First-principles data

We ran r²SCAN+rVV10 on Co2GaTaS6 in R3m (remark: the magnetic order is undecided) and found that its largest site-resolved magnetic moment is 1.90 μB, its μ_0M_s is 0.06 T, its Fermi-level spin polarization magnitude is 61 % and its energy gain of the FM state over the most stable alternative spin configuration is 0.0 meV per magnetic atom.
We ran DFT-r2SCAN on AlCu₂Mn₄Ge in No. 107 and found that its bulk modulus B0 is 102 GPa.